Calculations on a Si dangling bond (backed by two Si and one Ge) with N in place of the Si near the interface of SiO2 on Si0.5Ge0.5(001) strained to Si (0.8 Å deep in Si₀.₅Ge₀.₅, measured from interface 2) with HISS (remark: one site in one model; not checked against measurements) yield a passivation reaction energy (negative if exothermic) exchanging atoms with N2 molecules and Si (Fermi level at mid-gap of Si0.5Ge0.5) of 0.07 eV.